DFT results

## YHfAu$_6$ (Pmm2, No. 25)
r2SCAN results
unscreened intraband plasma energy: 4.30 eV
smallest principal Drude plasma energy ħω_p: 3.99 eV
lowest volume plasmon energy E$_p$: 11.93 eV
−ε$_1$/ε$_2$ at 633 nm: 0.01
solar absorptance α$_s$ (opaque): 40 %
light transmittance τ$_v$ of a 10 nm layer: 30 %